Computed values

[HSEsol] La2Ni in No. 140: near-Fermi-level density of states (DOS, window half-width ≈ 0.2 eV) = 0.882 states/eV per atom
[HSE] WP2 in No. 36, +2% (100) biaxial strain: near-Fermi-level density of states (DOS, window half-width ≈ 0.2 eV) = 0.130 states/eV per atom, ΔE vs. the undeformed cell = 16.42 meV per atom, direction-averaged in-plane stress σip (positive for tension) = 8.837 GPa